Calculated properties

[TASK] interstitial H near the interface of monoclinic HfO2(001) on amorphous SiO2, 3.4 Å into the amorphous SiO2 from interface 2, bonded to 1 O at charge +1, bonded to 1 Si at charge -1 (remark: one site in one model; its depth differs with its charge; the same calculation in HSE06 missed its lab check): effective correlation energy U (charge 0) = -3.03 eV
[HSE06] diamond cubic Si (Fd-3m), interstitial Y, charge +2, spin 1/2, about C3v symmetry, nucleus: Si with 4 Si at 2.35 to 2.36 Å, 6.11 Å from the atom with the most spin, mean of 6 alike (remark: the isotropic part lacks core polarization): principal ²⁹Si hyperfine value (smallest in size) = -8.23 MHz, principal ²⁹Si hyperfine value (middle in size) = -8.60 MHz, principal ²⁹Si hyperfine value (largest in size) = -9.76 MHz
[transition-state theory on rev-vdW-DF2//r2SCAN+rVV10] hydroxylated m-ZrO2(-111) with 4.5 bridging OH/nm², reaction Zr(NMe2)4 → Zr(NMe2)3* + NMe2* (Zr(NMe2)4 = tetrakis(dimethylamido)zirconium) at a full inhibitor layer of acetic acid (bound by AcOH + OH* → C2H3O2* + H2O; 4.5 per nm²), less one molecule per cell,, 1.33 nm² cell, gas at 10 Pa (remark: not checked against measurements; from a constrained structure, not a true saddle; in the adsorbed product the ligand only bridges to the surface; the product can fall back, so it assumes a further step that takes 1 s; with estimated vibrations): log10 of the net rate per site in s⁻¹, ignoring competing reactions (150 °C) = -25.0, log10 of the net rate per site in s⁻¹, ignoring competing reactions (250 °C) = -24.3, log10 of the net rate per site in s⁻¹, ignoring competing reactions (350 °C) = -23.8
[r2SCAN on r2SCAN+rVV10 geometries] clean (101)-oriented anatase-type TiO2 surface, surface Ti atom (bonded to 5 O, and to Cl of the adsorbate; 0.5 Å below the adsorbate-free surface's top heavy atom; one of 3 alike) beside the adsorbed product of the step HfCl3* → HfCl2* + Cl* (earlier: HfCl4 dissociates at its bond to Cl), coverage 0.86 per nm² (remark: the product may have lower forms): Bader charge of Ti (ground state) = 2.25 e, Bader charge of Ti (with the core hole, counting its charge) = 2.03 e, range of the initial-state Ti 2p3/2 shifts over the like atoms (highest less lowest) = 0.20 eV